compound & case & theory & result \\
\hline
isolated system of one neutral hydrogen atom and one neutral carbon atom & minimum-energy electronic state among those found & scalar-relativistic r2SCAN & HOMO energy at 0.05 Å -9.03 eV; HOMO energy at 0.07 Å -9.08 eV; HOMO energy at 0.1 Å -9.06 eV; HOMO energy at 0.125 Å -8.96 eV; HOMO energy at 0.15 Å -8.78 eV; HOMO energy at 0.2 Å -8.29 eV \\
an isolated pair of neutral Mg and Pb atoms & lowest electronic state found & scalar-relativistic r2SCAN & HOMO energy at 2 Å -4.92 eV; HOMO energy at 2.2 Å -4.66 eV; HOMO energy at 2.4 Å -4.43 eV; HOMO energy at 2.6 Å -4.26 eV \\
isolated system of one neutral aluminum atom and one neutral sulfur atom & minimum-energy electronic state among those found & scalar-relativistic r2SCAN & HOMO energy at 0.125 Å -4.28 eV; HOMO energy at 0.15 Å -4.73 eV; HOMO energy at 0.2 Å -5.49 eV; HOMO energy at 0.25 Å -6.09 eV; HOMO energy at 0.3 Å -5.06 eV; HOMO energy at 0.35 Å -6.13 eV \\
isolated system of one neutral potassium atom and one neutral lanthanum atom & minimum-energy electronic state among those found & scalar-relativistic r2SCAN & HOMO energy at 2 Å -2.80 eV; HOMO energy at 2.2 Å -2.89 eV; HOMO energy at 2.4 Å -2.85 eV; HOMO energy at 2.6 Å -2.83 eV; HOMO energy at 2.8 Å -2.80 eV; HOMO energy at 3 Å -2.76 eV \\
isolated system of one neutral nickel atom and one neutral indium atom & minimum-energy electronic state among those found & scalar-relativistic r2SCAN & HOMO energy at 0.7 Å -4.81 eV; HOMO energy at 0.8 Å -5.53 eV; HOMO energy at 0.9 Å -5.80 eV; HOMO energy at 1 Å -5.73 eV; HOMO energy at 1.1 Å -5.18 eV; HOMO energy at 1.2 Å -4.09 eV \\
isolated system of one neutral nitrogen atom and one neutral vanadium atom & minimum-energy electronic state among those found & scalar-relativistic r2SCAN & HOMO energy at 1.4 Å -4.56 eV \\
an isolated pair of neutral Fe and Xe atoms & lowest electronic state found & scalar-relativistic r2SCAN & HOMO energy at 0.3 Å -3.64 eV; HOMO energy at 0.35 Å -5.06 eV; HOMO energy at 0.4 Å -5.53 eV; HOMO energy at 0.45 Å -6.66 eV; HOMO energy at 0.5 Å -6.61 eV; HOMO energy at 0.6 Å -6.27 eV \\
an isolated pair of neutral Rb and Au atoms & lowest electronic state found & scalar-relativistic r2SCAN & HOMO energy at 1.4 Å -3.27 eV; HOMO energy at 1.5 Å -3.29 eV; HOMO energy at 1.6 Å -3.36 eV; HOMO energy at 1.8 Å -3.60 eV; HOMO energy at 2 Å -3.91 eV; HOMO energy at 2.2 Å -4.17 eV \\
isolated system of one neutral molybdenum atom and one neutral lanthanum atom & minimum-energy electronic state among those found & scalar-relativistic r2SCAN & HOMO energy at 0.35 Å -1.40 eV; HOMO energy at 0.4 Å -3.41 eV; HOMO energy at 0.45 Å -3.94 eV; HOMO energy at 0.5 Å -5.22 eV; HOMO energy at 0.6 Å -4.71 eV; HOMO energy at 0.7 Å -3.13 eV \\
an isolated pair of neutral K and Ir atoms & lowest electronic state found & scalar-relativistic r2SCAN & HOMO energy at 0.7 Å -3.70 eV; HOMO energy at 0.8 Å -4.90 eV; HOMO energy at 0.9 Å -6.37 eV; HOMO energy at 1 Å -6.27 eV; HOMO energy at 1.1 Å -5.86 eV; HOMO energy at 1.2 Å -5.60 eV \\
isolated system of one neutral indium atom and one neutral lanthanum atom & minimum-energy electronic state among those found & scalar-relativistic r2SCAN & HOMO energy at 1.4 Å -3.70 eV; HOMO energy at 1.5 Å -3.65 eV; HOMO energy at 1.6 Å -3.55 eV; HOMO energy at 1.8 Å -3.34 eV; HOMO energy at 2 Å -3.14 eV; HOMO energy at 2.2 Å -2.96 eV \\
isolated system of one neutral potassium atom and one neutral tungsten atom & minimum-energy electronic state among those found & scalar-relativistic r2SCAN & HOMO energy at 2.2 Å -3.40 eV; HOMO energy at 2.4 Å -3.27 eV; HOMO energy at 2.6 Å -3.20 eV; HOMO energy at 2.8 Å -3.16 eV \\
an isolated pair of neutral Co and Sn atoms & lowest electronic state found & scalar-relativistic r2SCAN & HOMO energy at 1.3 Å -3.84 eV; HOMO energy at 1.4 Å -4.09 eV; HOMO energy at 1.5 Å -3.95 eV; HOMO energy at 1.6 Å -4.36 eV; HOMO energy at 1.8 Å -4.68 eV; HOMO energy at 2 Å -4.80 eV \\
isolated system of one neutral sodium atom and one neutral iron atom & minimum-energy electronic state among those found & scalar-relativistic r2SCAN & HOMO energy at 0.45 Å -5.78 eV; HOMO energy at 0.5 Å -6.05 eV; HOMO energy at 0.6 Å -6.08 eV; HOMO energy at 0.7 Å -5.53 eV; HOMO energy at 0.8 Å -4.39 eV; HOMO energy at 0.9 Å -3.43 eV \\
isolated system of one neutral cadmium atom and one neutral tungsten atom & minimum-energy electronic state among those found & scalar-relativistic r2SCAN & HOMO energy at 0.4 Å -4.92 eV; HOMO energy at 0.45 Å -4.27 eV; HOMO energy at 0.5 Å -3.97 eV; HOMO energy at 0.6 Å -4.17 eV; HOMO energy at 0.7 Å -4.59 eV; HOMO energy at 0.8 Å -4.12 eV \\
isolated system of one neutral nitrogen atom and one neutral yttrium atom & minimum-energy electronic state among those found & scalar-relativistic r2SCAN & HOMO energy at 0.15 Å -4.52 eV; HOMO energy at 0.2 Å -4.49 eV; HOMO energy at 0.25 Å -4.65 eV; HOMO energy at 0.3 Å -4.76 eV; HOMO energy at 0.35 Å -4.31 eV; HOMO energy at 0.4 Å -4.20 eV \\
isolated system of one neutral silver atom and one neutral cadmium atom & minimum-energy electronic state among those found & scalar-relativistic r2SCAN & HOMO energy at 2.4 Å -4.21 eV; HOMO energy at 2.6 Å -4.28 eV \\
an isolated pair of neutral C and Hg atoms & lowest electronic state found & scalar-relativistic r2SCAN & HOMO energy at 1.8 Å -5.75 eV; HOMO energy at 2 Å -5.73 eV \\
an isolated pair of neutral La and Os atoms & lowest electronic state found & scalar-relativistic r2SCAN & HOMO energy at 0.9 Å -2.77 eV; HOMO energy at 1 Å -2.93 eV; HOMO energy at 1.1 Å -2.84 eV; HOMO energy at 1.2 Å -2.74 eV; HOMO energy at 1.3 Å -2.71 eV; HOMO energy at 1.4 Å -2.75 eV \\
an isolated pair of neutral Ag and Os atoms & lowest electronic state found & scalar-relativistic r2SCAN & HOMO energy at 0.9 Å -5.07 eV; HOMO energy at 1 Å -5.25 eV; HOMO energy at 1.1 Å -5.36 eV; HOMO energy at 1.2 Å -5.04 eV; HOMO energy at 1.3 Å -4.76 eV; HOMO energy at 1.4 Å -4.76 eV \\
an isolated pair of neutral Co and Cs atoms & lowest electronic state found & scalar-relativistic r2SCAN & HOMO energy at 2.2 Å -3.23 eV; HOMO energy at 2.4 Å -3.19 eV \\
isolated system of one neutral tin atom and one neutral cesium atom & minimum-energy electronic state among those found & scalar-relativistic r2SCAN & HOMO energy at 0.35 Å -2.60 eV; HOMO energy at 0.4 Å -3.12 eV; HOMO energy at 0.45 Å -5.79 eV; HOMO energy at 0.5 Å -6.26 eV; HOMO energy at 0.6 Å -4.43 eV; HOMO energy at 0.7 Å -3.76 eV \\
isolated system of one neutral gallium atom and one neutral xenon atom & minimum-energy electronic state among those found & scalar-relativistic r2SCAN & HOMO energy at 2.2 Å -2.75 eV; HOMO energy at 2.4 Å -2.80 eV; HOMO energy at 2.6 Å -2.86 eV; HOMO energy at 2.8 Å -2.92 eV; HOMO energy at 3 Å -2.98 eV; HOMO energy at 3.25 Å -3.04 eV \\
isolated system of one neutral argon atom and one neutral xenon atom & minimum-energy electronic state among those found & scalar-relativistic r2SCAN & HOMO energy at 1.2 Å -2.68 eV; HOMO energy at 1.3 Å -2.10 eV; HOMO energy at 1.4 Å -2.86 eV; HOMO energy at 1.5 Å -2.85 eV; HOMO energy at 1.6 Å -2.79 eV; HOMO energy at 1.8 Å -3.12 eV \\